Calculated properties

compound, space group, case, method, remark, result
AuNiPd4, P4/mmm, -, LDA, -, density of states within about 0.2 eV of the Fermi level 1.411 states/eV per atom; spin polarisation near the Fermi level -31.78 %; largest spin moment on one atom 0.786 μB
Zn4Pt3Rh, P4/mmm, -, PBEsol, -, density of states within about 0.2 eV of the Fermi level 0.214 states/eV per atom
Zn3AuPd2, P4/mmm, at a pressure of 5 GPa, HISS, -, density of states within about 0.2 eV of the Fermi level 0.190 states/eV per atom
CaAs3, C2/m, -, r2SCAN+rVV10+SOC, -, density of states within about 0.2 eV of the Fermi level 0.061 states/eV per atom
Pt3In2Cu, P-3m1, -, r2SCAN+SOC, -, density of states within about 0.2 eV of the Fermi level 0.383 states/eV per atom
PbGe5Si2, P3m1, -, HSE06, -, density of states within about 0.2 eV of the Fermi level 0.100 states/eV per atom
SnVTa, Imma, -, LDA, -, density of states within about 0.2 eV of the Fermi level 0.809 states/eV per atom
VTi3C2N2, Cmmm, -, AM05, -, density of states within about 0.2 eV of the Fermi level 0.441 states/eV per atom
Ga6Ba, P4/mmm, -, LDA, -, density of states within about 0.2 eV of the Fermi level 0.420 states/eV per atom
SnGaYAl, Pmmm, -, r2SCAN+rVV10, doubtful, density of states within about 0.2 eV of the Fermi level 0.291 states/eV per atom
Zr4CN3, I4/mmm, -, OFR2, -, density of states within about 0.2 eV of the Fermi level 0.291 states/eV per atom
Au3P2, P-4m2, -, LDA, -, density of states within about 0.2 eV of the Fermi level 0.433 states/eV per atom